DFT results

Crystal & Space group & Case & Theory & Remark & Result \\
\hline
WMoS$_4$ & P-3m1 & substitutional Yb impurity at the W site & r2SCAN+rVV10 with HSE06 band edges & further charges may be stable & unpaired electrons (charge 0) 2; unpaired electrons (charge -1) 1; unpaired electrons (charge -2) 0.00 \\
Hf$_x$Ti$_{1-x}$S$_3$ (x = 0.233) & P2$_1$/m & random solid solution & HSE & - & calculated band gap 1.26 eV \\